DFT results

beta-silicon nitride, V$_\text{Si}$–V$_\text{N}$, N site with 3 Si ligands, mean bond length 1.73 Å, net spin moment 3 μB when the charge is +2 and 2 μB when it is +1
functional: HISS + one-dimensional multiphonon theory with HSE06 coupling
remark: the same atoms are lower as another defect; the spin is unsure; a real capture probably passes through an excited state; such values missed their lab check badly, and real capture can be far faster
hole trapping cross-section at 300 K, direct multiphonon mechanism, trap charge +1 before capture: 1.2e-18 cm²

gaseous ReO3, name: rhenium trioxide
functional: CCSD(T)//ωB97X-D3(BJ)
vertical ionisation energy (VIE): 10.97 eV

the reaction CH2CCHCCH* → CH2CCHCC* + H* on Al/Ni-terminated NiAl(110)
functional: RPBE//rev-vdW-DF2
barrier height from the adsorbed reactant to the transition state: 1.03 eV
transition-state energy referenced to the vapor-phase reactant: -0.51 eV

bare W(110) slab, reaction MoCl5 → MoCl4* + Cl* at a full inhibitor layer of dichlorodimethylsilane (bound by SiMe2Cl2 → SiC2H6* + 2 Cl*; 2.0 per nm²), 1.48 nm² supercell
functional: r2SCAN+rVV10
remark: an unconfirmed saddle; the inhibitors move aside, over an unknown barrier
QTAIM charge of the reacting Mo atom at the transition state: 1.12 e
QTAIM charge of the reacting Cl atom at the transition state: -0.59 e

ordered Hf$_{0.5}$Zr$_{0.5}$O$_2$ (Pc, monoclinic), V$_\text{O}$–V$_\text{Hf}$, polar orthorhombic phase, Hf and Zr in alternate (001) planes, charge -1, spin 1/2, on the O site with 2 Hf and 1 Zr at a mean 2.11 Å, about C1 symmetry, nucleus: O with 2 Zr at 2.04 to 2.15 Å and 1 Hf at 2.07 Å, 2.72 Å from the atom with the most spin
functional: hybrid DFT (HSE06)
remark: this charge is never the stable one
smallest-magnitude principal value of the ¹⁷O hyperfine tensor: -0.76 MHz
intermediate-magnitude principal value of the ¹⁷O hyperfine tensor: -1.20 MHz
¹⁷O HFC principal value A$_{ii}$ (greatest in magnitude): -9.20 MHz
core contribution to the ¹⁷O Fermi contact term: 2.09 MHz

a regular Ge-Ge bond near the interface of nitrided GeO2 on Ge(001), 1.1 Å into the Ge from interface 2, total charge 0, reaction: among the atoms of Ge-Ge + HF, a step that breaks Ge-Ge and F-H and forms Ge-H, Ge-H and Ge-F
functional: HISS
remark: one path at one site in one model; a more direct path may be much lower; not checked against measurements
energy of the transition state with respect to the neutral site plus free HF: 2.20 eV

the reaction Ru(CH2CHCHCH2)(CO)2* → Ru(CO)2* + CH2CHCHCH2* on Ru(0001)
functional: optB88-vdW//rev-vdW-DF2
remark: this method puts whole depositions too far uphill
Δ$_r$E for separately adsorbed species: -0.17 eV

a-Al$_2$O$_3$ slab with 7.2 surface OH per nm², reaction [C6H6N]* + MoOCl4 → Cl* + [C6H6N]MoOCl3 at a full inhibitor layer of aniline (bound by aniline + OH* → C6H6N* + H2O; 4.5 per nm²), 1.11 nm² supercell
functional: rev-vdW-DF2//r2SCAN+rVV10
remark: not checked against measurements; one patch of a glass that a learned potential made; the slab has a lower form
ΔE, separated reactants → separated products: -0.51 eV

TiN (Fm-3m), (112) surface, unreconstructed, vicinal to N-ended (111), second lowest-energy edge termination in PBEsol at midway chemical potentials, whose least coordinated atom is Ti with 3 neighbours, with 1.3 fewer N atoms per period than the crystal and its terraces would have
functional: r2SCAN+rVV10 on rescaled PBEsol geometries
remark: not checked against measurements; a single point with large forces left, so relaxing it would change the energy; run without spin, though a magnetic state lies lower
specific surface energy (chemical potentials midway between the pure elements' limits): 3.3 J/m2

bare W(110) versus amorphous Si$_3$N$_4$ with 4.3 NH$_2$ and 4.3 NH per nm², initial uptake of Mo(CO)6 after the inhibitor hexafluoroacetylacetone (enol) (100 Pa; a full layer wherever it stays), at 10 Pa precursor
functional: transition-state theory on optB88-vdW//r2SCAN+rVV10 (no better than guessing on published processes)
remark: r2SCAN+rVV10 missed its lab check on sticking probabilities; first steps on ideal surfaces, not a film's selectivity; one patch of a glass that a learned potential made; the limits are for a further step that takes 1 s or no time; the slab has a lower form; this approach missed its lab check on selectivity; uptake on W(110) is rough
lower limit of the common logarithm of the W(110)-to-Si$_3$N$_4$ uptake-rate ratio at 150 °C: 7.2
lower limit of the common logarithm of the W(110)-to-Si$_3$N$_4$ uptake-rate ratio at 250 °C: 5.4
lower limit of the common logarithm of the W(110)-to-Si$_3$N$_4$ uptake-rate ratio at 350 °C: 4.3
upper bound of log_10(r_W(110)/r_Si$_3$N$_4$), r = uptake rate, at 150 °C: 9.6
upper bound of log_10(r_W(110)/r_Si$_3$N$_4$), r = uptake rate, at 250 °C: 7.4
upper bound of log_10(r_W(110)/r_Si$_3$N$_4$), r = uptake rate, at 350 °C: 5.9

Si(100)-(2×1), with one Cl on each dimer atom, F atom (in CF2; bonded to C; one of 2 alike) of reacted CF2 (inserted into a surface Si-Si bond), coverage 0.85 per nm²
functional: HSE06 ΔSCF on r2SCAN+rVV10 geometries
remark: other products may be lower
F 1s core-electron binding energy (CEBE) from the adsorbate-free substrate's vacuum level on a scale anchored to one measured line: 691.43 eV

aminated monoclinic HfO2(001), with 3.8 bridging NH2 and 3.8 bridging OH per nm², after replacing 2.8 NH2 per nm² by F, 1.05 nm² surface cell
functional: r2SCAN+rVV10
remark: the starting surface has a lower form
mean QTAIM (Bader) atomic charge in the starting surface, surface Hf subsequently bonded to 1 added F: 2.68 e
mean atoms-in-molecules (AIM) Bader charge after the modification for surface Hf having 1 added F in its coordination shell: 2.72 e
pre-modification average Hf–O back-bond distance (bonds that remain unbroken) at surface Hf sites that bind 1 added F: 2.124 Å
avg. Hf-O back bond length, modified surface, intact bonds, surface Hf with 1 added F: 2.118 Å

adsorbed HfI$_4$ on CH$_3$-terminated amorphous SiO$_2$, with 4.1 CH$_3$ per nm² bonded to surface Si, coverage 0.69 per nm², reacted: split into HfI3 (on O) and I (on Si), 1 Hf-I bond opened
functional: HSE06-D3//r2SCAN+rVV10
remark: not checked against measurements; one small patch, and a learned potential made the glass; other products may be lower
energy change on reactive adsorption of the gas-phase molecule (negative if exothermic): -1.55 eV

amorphous In$_2$O$_3$, In atom (bonded to 5 O at 2.09 to 2.26 Å), pristine, quenched model 4
functional: HSE06 on r2SCAN geometries
remark: such values missed their lab check, which had only other elements; a learned potential made the glass
QCC C_Q for In-115: 159 MHz

rutile tin dioxide, W$_\text{i}$ defect
functional: DFT (r2SCAN)
remark: the guest may have taken a host atom's site
Bader charge of the W atom in charge state +6: 3.11 e

a single Mo adatom at an A step (with a square microfacet) of Cu(111)
functional: RPBE
remark: the same calculation in r2SCAN+rVV10 missed its lab check on barriers; the adatom is metastable, as it's lower once it enters or rearranges the surface
diffusion barrier for hops on the terrace above the step: 0.038 eV
ledge diffusion barrier, hopping at the foot of the step: 0.263 eV
hopping barrier for interlayer transport down the step, measured from the upper-edge site: 0.586 eV
Ehrlich-Schwoebel (ES) barrier, hopping mechanism, as descent saddle minus terrace saddle: 0.560 eV
descent saddle-point energy for the exchange mechanism, relative to the upper-edge adsorption site: 0.228 eV
E$_{ES}$ (exchange), descent saddle relative to terrace saddle: 0.202 eV